DFT results

DFT (r2SCAN) gives an O atom (bonded to 2 Ga and 1 Zn; 3.99 Å from the defect) at interstitial H (charge +1; as a hydroxyl; nearest metals Zn at 2.4 Å, Zn at 2.5 Å, Ga at 2.6 Å, In at 2.8 Å and Zn at 2.8 Å) in a-InGaZnO4 obtained at a quenching rate of 270 K ps⁻¹ (remark: not checked against measurements; a learned potential made the glass; includes a lasting rearrangement of the glass; without the cell's charged background, about 0.2 eV higher per unit of positive charge; with the core hole its sign may differ) an initial-state O 1s core-level shift (CLS) from the mean O binding energy in the defect-free film of 0.06 eV and an initial-state O 1s core-level binding energy shift relative to the same atom in the defect-free structure of -0.09 eV.